compound  symmetry  case  method  remark  result
ReSSe  No. 164  -  OFR2  doubtful: it includes the strain energy of another functional's geometry  heat of formation -0.18 eV per atom
InSbS4  No. 10  uniaxially strained by -1% along [010]  rVV10  -  softest optical mode frequency at q = 0 (negative if unstable) 64.24 1/cm
ZrScAu2  No. 99  -  r²SCAN-L  -  electronic density of states near the Fermi level (within about 0.4 eV) 0.889 states/eV per atom
Ti5NbN6  No. 164  -  HSE06  -  heat of formation -1.71 eV per atom